According to PET-OMAD-S (machine-learned potential), Ba3MgTe4 (space group Pm-3m, No. 221) has a cell volume per atom of 39 Å³ per atom.
According to PET-OMAD-S (machine-learned potential), Si2VW (space group P4mm, No. 99) (remark: without LO-TO splitting) has a top zone-centre optical mode of 380 cm^-1.